First-principles data

Compound  System  Functional  Remark  Result
amorphous In-Ga-Zn oxide (In:Ga:Zn = 2:1:1)  O atom (bonded to 1 Ga and 2 Zn; 3.23 Å from the defect) at an O vacancy (charge 0; the missing O was bonded to 1 In, 1 Ga and 1 Zn; nearest metals Ga at 1.5 Å, In at 1.9 Å, Zn at 2.5 Å, Ga at 3.4 Å and Zn at 3.5 Å)  DFT-r2SCAN  not checked against measurements; a learned potential made the glass; with the core hole its sign may differ  initial-state ΔBE(O 1s) vs. the O mean in the defect-free film -0.17 eV; change in the atom's initial-state O 1s binding energy on introducing the defect 0.17 eV
sublimation 1/2 Al2(C6H12NO)2(Me)4(s) → AlC8H18NO(g) (C6H12NO has SMILES CC([O-])=NC(C)(C)C)  molecular crystal, space group C2  rev-vdW-DF2  this method missed its lab check on differences between like compounds; this functional's sublimation energies depend on the pseudopotentials  static-lattice sublimation energy 101.4 kJ mol⁻¹; molar enthalpy of sublimation at T = 298 K 96.4 kJ mol⁻¹
amorphous TiO2 with 4.1 OH/nm²  reaction O-H* + Ru(tmm)(CO)3 → O-Ru(CO)3(tmm·H)* (Ru(tmm)(CO)3 = tricarbonyl(trimethylenemethane)ruthenium) at a full inhibitor layer of bis(dimethylamino)dimethylsilane (bound by SiMe2(NMe2)2 + H* → SiC4H12N* + C2H7N; 2.0 per nm²), 10 Pa gas pressure, 1.46 nm² cell  transition-state theory on rev-vdW-DF2//r2SCAN+rVV10  not checked against measurements; an unconfirmed saddle; one patch of a glass that a learned potential made; the product can fall back, so it assumes a further step that takes 1 s; with estimated vibrations  log10 of the net rate per site in s⁻¹ at 150 °C, ignoring competing reactions -14.9; log10 of the net rate per site in s⁻¹ at 250 °C, ignoring competing reactions -14.7; log10 of the net rate per site in s⁻¹ at 350 °C, ignoring competing reactions -14.6
the Σ29 (423)[11-2] symmetric tilt grain boundary in diamond-cubic Ge  -  DFT-HSE06  from thin grains and few k-points, so it can be tenths of an eV off; a lower structure may exist; may depend on the cell's size  calculated Eg 0.44 eV; position of the highest occupied level relative to the bulk valence band edge -0.12 eV; energy of the lowest empty state relative to the bulk conduction-band edge -0.39 eV
amorphous Al2O3 with 7.2 OH/nm²  reaction MoOF4 → MoOF3* + F* at a full inhibitor layer of bis(dimethylamino)dimethylsilane (bound by SiMe2(NMe2)2 + H* → SiC4H12N* + C2H7N; 1.8 per nm²), supercell area of 1.11 nm²  r2SCAN+rVV10  one patch of a glass that a learned potential made; the slab has a lower form  TS bond length of the reacting Mo–O pair 2.02 angstrom; TS bond length of the reacting F–Al pair 2.53 angstrom; TS bond length of the reacting Mo–F pair 1.96 angstrom; TS bond length of the reacting O–Al pair 1.89 angstrom
NH2 on am-HfO2 with a surface OH concentration of 6.7×10¹⁴ cm⁻²  adsorbed as the whole molecule, 0.84 per square nanometre  ωB97M-V//r2SCAN+rVV10  not checked against measurements; one small patch, and a learned potential made the glass; at best metastable, as a reacted form is lower in r2SCAN+rVV10  adsorption energy (negative if bound) -0.91 eV
reaction Me-amd* → CH3NC(CH3)NCH2* + H* on Ru(0001)  Me-amd: N,N'-dimethylacetamidinate  RPBE//rev-vdW-DF2  not checked against measurements  reaction energy with each species adsorbed separately -0.32 eV
CH3C(O)CHC(CH2)O adsorbed on Ni/Si-terminated NiSi(111)  -  rev-vdW-DF2  this method missed its lab check  formation energy referenced to gas-phase CH4, H2O and H2 3.44 eV